Calculated properties

SCAN+rVV10 gives AsOCl (P4/nmm, no. 129) a reciprocal of the direction-averaged inverse hole effective mass of 0.826 m0.
rVV10 predicts that W3Te5Se (Cm, no. 8) has a reciprocal of the direction-averaged inverse hole effective mass of 1.281 m0, an isotropic shear modulus μ (Hill approximation) of 25.83 GPa, a polycrystalline Young's modulus (Hill) of 64.10 GPa and a ν (Hill average) of 0.241.
DFT (LDA) predicts that Na2HOBr (P21/m, no. 11) (remark: doubtful) has a reciprocal of the direction-averaged inverse hole effective mass of 0.805 m0.
SCAN+rVV10 predicts that CaAg2Te2 (P-3m1, no. 164) has a reciprocal of the direction-averaged inverse hole effective mass of 0.262 m0.
DFT-r2SCAN predicts that SnGe2Si6C (Cm, no. 8) has a reciprocal of the direction-averaged inverse hole effective mass of 0.198 m0, a Γ-point frequency of the computational cell's topmost phonon branch of 626.9 1/cm and a mixing enthalpy with respect to Cm Ge3Si6C and Cm Sn3Si6C of -34.61 meV atom⁻¹.
r2SCAN+D3(BJ)-ATM predicts that Y2TeSeF2 (C2/m, no. 12) has a reciprocal of the direction-averaged inverse hole effective mass of 0.366 m0, a Γ-point frequency of the computational cell's topmost phonon branch of 439.8 1/cm and a mixing enthalpy with respect to R-3m YSeF and R-3m YTeF of 9.374 meV atom⁻¹.
DFT-r2SCAN predicts that NaPSSe2 (Immm, no. 71) (remark: doubtful) has a reciprocal of the direction-averaged inverse hole effective mass of 0.795 m0.
DFT-PBEsol predicts that CsVOBr4 (C2, no. 5) (remark: doubtful) has a reciprocal of the direction-averaged inverse hole effective mass of 2.305 m0.